r2SCAN predicts that the 193Ir nuclear gamma resonance (NGR) spectrum of La2Ir4InGa3 (P-4m2, tetragonal) has a site-averaged isomer shift δIS (rel. to Ir metal) of 0.45 mm/s.
r2SCAN+U predicts that CsMnCr2O8 (P-1, triclinic) has an average volume per atom of 17 Å³/atom.
r2SCAN gives Ti4InGaC2 (P-6m2, hexagonal) a σ_abs/V for a small spherical nanoparticle in water at λ = 400–700 nm of 13 μm²/μm³ and a σ_abs/V for a small spherical nanoparticle in water at λ = 700–1350 nm of 5.3 μm²/μm³.
r2SCAN predicts that Fe6NiIr (P4/mmm) has a real part of the dielectric function at 633 nm of -5.9 and an ε2 at 633 nm of 23.
r2SCAN+U predicts that Cu2Fe3Nb(PO4)6 (P1, triclinic) has a saturation magnetic polarisation Js of 0.13 T.
HSE06 predicts that Mg2MnO4 (Cmmm, orthorhombic) has a calculated smallest direct band-gap energy Eg,dir of 4.41 eV.
r2SCAN shifted to the HSE06 gap + SOC predicts that K7PbBi2B15O30 (R32, rhombohedral) has a real part of the refractive index at 589 nm with the electric field perpendicular to c of 1.66 and a refractive index n in the crystallographic c direction at λ = 589 nm of 1.68.
r2SCAN+rVV10 predicts that RbK2BiBr6 (R3) has an average volume per atom of 39 Å³/atom.
r2SCAN predicts that CsCO2N5 (C2/c, monoclinic) has a bandgap (r2SCAN, SOC not included) of 3.16 eV.
r2SCAN+rVV10 gives C4H6N2O6 (P-1) a C24 of -15.1 GPa, a C25 of 0.1 GPa, a C26 of -3.5 GPa, a C34 of -5.8 GPa, a C35 of -1.6 GPa and a C36 of -2.8 GPa.
r2SCAN predicts that ScFeNiP2 (I-4m2, tetragonal) has a saturation magnetic polarisation Js of 0.29 T and a spin polarization at EF of -2 %.
r2SCAN+U shifted to the HSE06 gap gives BaMn(SO4)2 (R-3, rhombohedral) a refractive index in the long-wavelength limit of 1.68, a high-frequency dielectric constant of 2.81, a refractive index at a wavelength of 589 nm of 1.69, a static electronic birefringence of 0.016, a birefringence (λ = 589 nm) of 0.016 and a Vd of 74.
r2SCAN predicts that Y11Ni4Al9 (Cmmm) has a formation energy of -0.5 eV atom⁻¹.
r2SCAN predicts that Cu6MgS6 (R-3m) has a dip position in the reflection spectrum of 710 nm and a reflectivity at the bottom of the spectral dip of 8 %.
r2SCAN predicts that Ba2MgAg2 (C2/m) has a C11 of 25.8 GPa, a C12 of 22.5 GPa, a C13 of 17.9 GPa, a C22 of 40.4 GPa, a C23 of 18.9 GPa and a C33 of 37.6 GPa.
r2SCAN+U gives NaCaUBr6 (P-31c) an energy above the convex hull of 22 meV atom⁻¹ and a density of 4.18 g/cm³.